First-principles data

The ligand transfer F* + Si(CH3)3(NMe2) → NMe2* + SiF(CH3)3, which hands NMe2 to a top Al atom (originally bonded to 2 O and 2 F) on amorphous Al2O3 film surface carrying 7.2 fluorine atoms per nm² (1.11 nm² surface cell) was studied in HSE06-D3(BJ)//r2SCAN+rVV10 (remark: not checked against measurements; one patch of a glass that a learned potential made; the surface is metastable, as it has a lower form), where its ΔE_ads before reaction (negative if bound) equals -1.26 eV, its net reaction energy including product desorption, relative to the separated reactants equals -0.15 eV, its final-state energy before desorption, relative to the separated reactants equals -0.54 eV and its product desorption energy equals 0.39 eV.
A nitrogen-for-carbon substitution next to interstitial nitrogen in 4H-SiC (h configuration on the C sublattice, M(q = +1) = 1 μ_B, M(q = 0) = 0 μ_B, with the q = +1 state metastable) was studied in HISS, where its generalised configuration coordinate offset ΔQ between the +1 and 0 charge states equals 0.90 amu^½ Å and its ΔR_max between charge states +1 and 0 equals 0.09 Å.
migration of indium in the plane of the coincidence interface between Ir(111) and the Ti-terminated (111) face of TiN (16:13 coincidence cell, rotation angle 13.9°, TiN strained by 0.8% and 0.8%) was studied in r²SCAN (remark: this method missed its lab check; an idealized interface; metastable, as the host can rebuild around the defect), where its E_m of the substitutional In–Ir vacancy pair along [-101] equals 2.55 eV and its E_m of the substitutional In–Ir vacancy pair along [1-21] equals 2.55 eV.
gaseous Au(C12H27P)(C6H9) (C12H27P has SMILES CC(C)(C)P(C(C)(C)C)C(C)(C)C, C6H9 has SMILES [C-]#CC(C)(C)C) (from the crystal with space group Pna21, 4 formula units per primitive cell) was studied in rev-vdW-DF2, where its electric dipole moment equals 6.78 D, its average gold–carbon bond length equals 1.978 Å and its average gold–phosphorus bond length equals 2.306 Å.